Calculated properties

When a (10-10) slab of Co3Mn (P-6m2) (outermost layer MnCo, subsurface 2 Co) is calculated with r2SCAN meta-GGA, the work function is 4.28 eV.

When a (10-11) slab of Pb3AlZr5 (P63/mcm) (outermost layer Zr2Al, subsurface Pb) is calculated with r2SCAN meta-GGA, the work function is 3.74 eV.

When a (10-11) slab of Rh3W (P63/mmc) (outermost layer WRh, subsurface 2 Rh) is calculated with r2SCAN meta-GGA, the work function is 4.61 eV.

We ran r2SCAN meta-GGA on a (100) slab of sigma-AlTa2 (outermost layer Al, subsurface 2 Ta) and found that its work function is 4.49 eV.

When a (021) slab of ordered Ga0.75Al0.25 (Cmmm) (outermost layer Ga3Al, subsurface Ga3Al) is calculated with r2SCAN meta-GGA, the work function is 4.06 eV.

We ran r2SCAN meta-GGA on a (10-11) slab of GaNbTaC (P63mc) (outermost layer C, subsurface Ga and Ta) and found that its work function is 4.51 eV.

We ran r2SCAN+rVV10 on the (110) surface of Nb4SiTe4 (Pbam) (ending in Te over Te, Te, Te, Te and 2 Nb) and found that its work function is 5.02 eV.

We ran r2SCAN+rVV10 on a (21-2) slab of sylvanite AuAgTe4 (outermost layer Te, subsurface Te and Ag2Au2Te4) and found that its work function is 4.94 eV.

When a (001) slab of GaPt5Ti (P4/mmm) (outermost layer Ga, subsurface 2 Pt) is calculated with r2SCAN meta-GGA, the work function is 4.08 eV.

When a (113) slab of Sn4CuPtLa2 (Amm2) (outermost layer Pt, subsurface Sn) is calculated with r2SCAN meta-GGA, the work function is 3.92 eV.

We ran r2SCAN meta-GGA on a (110) slab of Rh3SmC (Pm-3m) (outermost layer SmRhC, subsurface 2 Rh) and found that its work function is 3.24 eV.

When a (110) slab of Be5Co (F-43m) (outermost layer CoBe3, subsurface 2 Be) is calculated with r2SCAN meta-GGA, the work function is 4.49 eV.

We ran r2SCAN meta-GGA on a (100) slab of Zn20Ru2Y (Fd-3m) (outermost layer 2 Zn, subsurface 4 Zn) and found that its work function is 4.03 eV.

When the (100) surface of LaNiO2 (P4/mmm) (ending in LaO over NiO) is calculated with r2SCAN meta-GGA, the work function is 1.90 eV.

We ran r2SCAN meta-GGA on a (110) slab of antiperovskite copper palladium nitride (outermost layer half a plane of Cu, subsurface PdCuN) and found that its work function is 4.67 eV.

We ran r2SCAN meta-GGA on a (111) slab of Heusler InTiCu2 (Fm-3m) (outermost layer half a plane of In, subsurface Cu) and found that its work function is 4.59 eV.

When a (111) slab of CsCl-type RhHf (outermost layer half a plane of Rh, subsurface Hf) is calculated with r2SCAN meta-GGA, the work function is 3.68 eV.

When a (001) slab of Cu4Yb3Ge4 (Immm) (outermost layer YbGe2, subsurface Yb) is calculated with r2SCAN meta-GGA, the work function is 3.95 eV.

We ran r2SCAN meta-GGA on a (001) slab of InAuSr (Pnma) (outermost layer In, subsurface Au) and found that its work function is 3.76 eV.

We ran r2SCAN meta-GGA on a (211) slab of ScCu2O4 (I41/a) (outermost layer Cu, subsurface O) and found that its work function is 4.91 eV.

When a (110) slab of Ga3PdRu2 (Cmmm) (outermost layer half a plane of Pd, subsurface Ga) is calculated with r2SCAN meta-GGA, the work function is 4.31 eV.

When a (01-12) slab of Al8ScCa3 (R3m) (outermost layer half a plane of Ca, subsurface 2 Al) is calculated with r2SCAN meta-GGA, the work function is 3.21 eV.

We ran r2SCAN+rVV10 on the (101) surface of KEuCu2Te4 (P4mm) (ending in Te over Cu) and found that its work function is 4.63 eV.

We ran r2SCAN meta-GGA on a (110) slab of NiZn2O4 (Imma) (outermost layer ZnNiO4, subsurface Zn) and found that its work function is 6.42 eV.

When the (001) surface of CaNiZnSi2 (I-4m2) (ending in half a plane of Si over NiZn) is calculated with r2SCAN meta-GGA, the work function is 4.70 eV.

We ran r2SCAN+rVV10 on a (100) slab of Ga4Ba7Sb9 (Pmmn) (outermost layer Ba3Ga2Sb5, subsurface Ga) and found that its work function is 3.85 eV.

We ran r2SCAN meta-GGA on a (101) slab of Sn2Ni2La (I4/mmm) (outermost layer Ni, subsurface Sn) and found that its work function is 4.59 eV.

We ran r2SCAN meta-GGA on the (111) surface of Ru2AlSn (Fm-3m) (ending in half a plane of Ru over Sn) and found that its work function is 4.60 eV.

When a (010) slab of monostrontium ruthenate (Pnma) (outermost layer O, subsurface Ru) is calculated with r2SCAN meta-GGA, the work function is 4.78 eV. In experiments on SrRuO3 (Pnma), the work function is 5.3 eV.

When a (021) slab of AuNiF (Cmc21) (outermost layer half a plane of Au, subsurface Au and Ni) is calculated with r2SCAN meta-GGA, the work function is 4.48 eV.

When a (100) slab of InCu4Gd (F-43m) (outermost layer half a plane of Gd, subsurface 2 Cu) is calculated with r2SCAN meta-GGA, the work function is 2.95 eV.

When the (111) surface of BaHg (Pm-3m) (ending in Ba over Hg) is calculated with r2SCAN meta-GGA, the work function is 2.22 eV.